Calculated properties

Crystal; Symmetry; System; Method; Remark; Result; measured
TeSe; #19; -; GGA-PBEsol; -; "unit-cell parameter a 6.303 Å; cell length b 6.568 Å; cell length c 11.01 Å; D_calc 6.021 g/cc; average nearest-neighbour interatomic distance 2.651 Å; smallest interatomic separation 2.553 Å"; -
ordered Cd₀.₆Hg₀.₄S; #44; (0 1 0) face, d_slab = 10.3 Å; HSE; -; ionization potential (IP) 6.49 eV; -
ordered ReSe₀.₅Te₁.₅; #2; -; r²SCAN+D3(BJ); doubtful: two programs disagree under rVV10; electron band mass 1.26 m0; -
CaHI (calcium hydride iodide); #129; 2D form, 3-layer; DFT-LDA; -; conduction band minimum below the vacuum level 3.25 eV; -
CsGeBiBr₆; #149; substitutional selenium on the bromine site, 1 in every 18 substituted; B3PW91; -; "computed largest eigenvalue gap in the neighborhood of the Fermi level 2.019 eV; computed HOMO-LUMO energy gap ΔEHL 1.444 eV; total magnetization of the cell 1 μB; maximum local spin moment 0.244 μB"; -
TaCo₄Al₃; #139; (1 0 0) face, d_slab = 8.2 Å; r²SCAN+rVV10; -; net spin moment 0.35 μB per atom; -
SrVP₂O₈; #12; neutral vacant strontium site, pure-element reservoirs, 48-atom supercell; BEEF-vdW; doubtful: it includes the strain energy of another functional's geometry; formation energy E_f 8.21 eV; -
Y₂H₂BrI₃; #156; neutral vacant iodine site (site 1 of 3), pure-element reservoirs, 32-atom supercell; HSE06+D3(BJ); doubtful: it includes the strain energy of another functional's geometry; formation energy E_f 3.94 eV; -
Mg₂AgO₆I; #146; neutral native magnesium interstitial, 40 atoms per supercell; r²SCANh; doubtful; computed largest eigenvalue gap in the neighborhood of the Fermi level 1.615 eV; -
Sn2HgS3; I4/mmm; neutral S-on-Sn antisite, 30-atom cell; vdW-DF-C09; -; N(E) within ~0.4 eV of EF 0.327 states/eV per atom; -
Al3B3P4As2; P3m1; -; PBE0; -; "computed largest eigenvalue gap in the neighborhood of the Fermi level 1.680 eV; computed HOMO-LUMO energy gap ΔEHL 1.680 eV"; -
PrFe4As12; Im-3; neutral Fe interstitial, 34-atom cell; GGA-PBEsol; doubtful; computed HOMO-LUMO energy gap ΔEHL 0.000 eV; -
Hf₃AlN; #63; -; GGA-PBEsol; -; K0 161 GPa; Hf3AlN (phase not stated): bulk modulus = 149 GPa (ceramic)
tysonite-type bismuth(III) fluoride; -; (0001) face, d_slab = 7.2 Å; HSE; -; computed bandgap energy 6.17 eV; -
ordered Mg₀.₅Cd₀.₅Se₀.₂₅Te₀.₇₅; #160; substitutional vanadium on the cadmium site (next to 4 Te), 1 in every 8 substituted; WC; -; computed HOMO-LUMO energy gap ΔEHL 0.000 eV; -
PtCu3; R-3m; (11-20) surface, 5.3 Å film; r²SCAN; doubtful: the k-mesh, or the interpolation on it, may be too coarse; N(E) within ~0.2 eV of EF 0.339 states/eV per atom; -
Ag₅Al₃; #12; -; PET-OMat-S (machine-learned potential); -; V/N 16.9 Å^3/atom; -
ordered TaWS₁.₅Se₂.₅; #156; neutral antisite selenium on the sulfur sublattice (site 2 of 3), pure-element reservoirs, 36-atom supercell; optB88-vdW; doubtful: it includes the strain energy of another functional's geometry; formation energy E_f 0.69 eV; -
In3Au; Fm-3m; -; OFR2; -; computed bandgap energy 0.00 eV; -
Mn₃Ga₂Al₂; #12; (1 0 0) face, d_slab = 12.1 Å; N12; -; net spin moment 1.03 μB per atom; -
ordered K₁.₂₅Li₀.₇₅O; #215; -; r²SCAN; doubtful; orientationally averaged effective hole mass (harmonic average) 7.031 m0; -
Ca₅Sn₂Sb; #140; -; MS-B86bl; -; N(E) within ~0.4 eV of EF 0.305 states/eV per atom; -
Pd₂Ag₇; #162; substitutional magnesium on the silver site (next to 10 Ag and 2 Pd), 1 in every 21 substituted; r²SCAN+D3(BJ)-ATM+SOC; doubtful: it includes the strain energy of another functional's geometry; energy of substitution -0.55 eV; -
Li₂NiO₂; -; slab cut parallel to the (0001) plane, thickness ≈ 10 Å, Ag substituted for the outermost Li; AM05; -; net spin moment 0.31 μB per atom; -